Calculated properties

With optB88-vdW on rev-vdW-DF2 geometries, we obtain for an ordered monolayer of the carboxylic acid C8H8O2 (R-COOH → RCOO* + ½ H2, R = benzyl) on bare Co(0001) (3.17 molecules per nm², 1 per cell) (remark: not checked against measurements; noisy by about 0.05 eV) a work function of the bare surface of 5.23 eV.
With RPBE//rev-vdW-DF2, we obtain for the reaction Sc(Me-amd)3(g) + SiH2Cl2(g) → ScSi(s) + 3 CH3NC(CH3)NCH2(g) + 3/2 H2(g) + 2 HCl(g) (Me-amd: N,N'-dimethylacetamidinate) (remark: this method missed its lab check, putting depositions too far uphill) a ΔE_rxn (electronic) of 7.23 eV, a free energy of reaction, ΔG_r, at 200 °C and a partial pressure of 1 bar for each gas of 3.66 eV, a free energy of reaction, ΔG_r, at 300 °C and a partial pressure of 1 bar for each gas of 3.03 eV and a free energy of reaction, ΔG_r, at 400 °C and a partial pressure of 1 bar for each gas of 2.40 eV.